Computed values

## α-GaN, phosphorus–vacancy complex ($\mathrm{P_{N}}$–$\mathrm{V_{N}}$), charge +1, C1 symmetry, local vibrational mode: the 2nd highest of 3, in a phonon gap
PBEsol at r²SCAN's lattice results
remark: its lab check passed, but had no case like this
harmonic vibrational frequency: 461 1/cm